Simulation summary

formula  symmetry  case  theory  remark  result
CoNi  C2/m  (001) surface, 11.3 Å film  MACE-MPA-0 (machine-learned potential)  -  surface formation energy 2.34 J/m^2
trigonal Sn2Zr2S3Se5  P3m1  -  HSE06 hybrid DFT  -  calculated largest spacing between adjacent energy levels near the Fermi level 1.000 eV; calculated HOMO-LUMO energy gap ΔE_HL 1.000 eV
tetragonal ordered In0.5Ga0.5P  P4/mmm  -  DFT (PBEsol)  -  D(E) averaged from about 0.4 eV below to about 0.4 eV above E_F 0.460 states/eV per atom; energy relative to the composition-weighted average of InP and GaP in their Fm-3m forms 49.61 meV atom⁻¹
cubic Pt3Ir  Pm-3m  (111) face, slab thickness = 13.5 Å  r2SCAN meta-GGA  -  average nearest-neighbour interatomic distance 2.737 Å; extent of the slab's atomic coordinates along the surface normal 11.34 Å; minimum nearest-neighbour distance 2.700 Å
monoclinic Ag3I2ClBr6  C2/m  -  DFT (PBEsol)  -  Voigt–Reuss–Hill shear modulus 4.65 GPa; Hill-averaged Young's modulus 13.02 GPa; max. Γ phonon freq. (computed cell) 170.0 cm^-1; energy relative to the composition-weighted average of AgIBr2 and AgClBr2 in their C2/m forms 4.874 meV atom⁻¹; Poisson's ratio (Voigt–Reuss–Hill average) 0.401; longitudinal wave velocity of the polycrystalline aggregate 2.325 km s⁻¹
hexagonal Nb4B2SnGe  P-6m2  (11-20) face, slab thickness = 8.2 Å  BEEF-vdW  -  D(E) averaged from about 0.2 eV below to about 0.2 eV above E_F 0.503 states/eV per atom
tetragonal NiPt2  I41/amd  -  vdW-DF-C09  doubtful: it includes the strain energy of another functional's geometry  formation energy -0.03 eV per atom
triclinic Ga2In4P3Sb3  P1  neutral In vacancy (site 1 of 4), 36 atoms/cell  HSE06 hybrid DFT  -  D(E) averaged from about 0.4 eV below to about 0.4 eV above E_F 0.186 states/eV per atom
monoclinic Al3In2ScN6  Cm  Ge substituting for Al (site 2 of 3), 1/9 substitution  PET-OMat-S (machine-learned potential)  -  substitution energy E_sub 2.53 eV
tetragonal Zn2Mg2Sr  I4/mmm  neutral Zn vacancy, 25 atoms/cell  HSE06 hybrid DFT  -  D(E) averaged from about 0.4 eV below to about 0.4 eV above E_F 0.520 states/eV per atom
Ti5Ga  P2/m  -  DFT (PBEsol)  doubtful: it relaxed to a cell whose proportions differ from the given one's by over 8%  D(E) averaged from about 0.4 eV below to about 0.4 eV above E_F 1.254 states/eV per atom
Ti2Pt2S3Se5  Pm  neutral S vacancy (site 1 of 3), 24-atom cell, from the pure elements  DFT-LDA  doubtful: it includes the strain energy of another functional's geometry  ΔE_f 3.47 eV
trigonal VMnRbCl6  P312  -  r²SCAN+rVV10  -  calculated E_g 0.00 eV
tetragonal BiSn4In10  I4/m  -  optB88-vdW  -  D(E) averaged from about 0.4 eV below to about 0.4 eV above E_F 0.431 states/eV per atom
tetragonal In3PAsSb  P-4m2  neutral P vacancy (site 1 of 2), vs. pure elements, 24 atoms/cell  SevenNet-0 (machine-learned potential)  -  ΔE_f 1.35 eV
LaRuPdSi2  I-4m2  (100) surface, 6.2 Å film  r2SCAN meta-GGA  -  D(E) averaged from about 0.2 eV below to about 0.2 eV above E_F 0.680 states/eV per atom